First-principles data

With r2SCAN meta-GGA, we obtain for the titanium platinum nickel germanide Ti2PtNiGe2 [P-4m2] a ΔEf of -0.8 eV/atom.